Calculated properties

* Cu$_{16}$Fe$_8$SnSi$_7$Se$_{32}$ [C2, no. 5]: r2SCAN meta-GGA E$_f$ -0.4 eV per atom
* BaPbBi$_4$Nb$_4$O$_{18}$ [Amm2, no. 38]: HSE06 hybrid DFT E$_f$ -2.1 eV per atom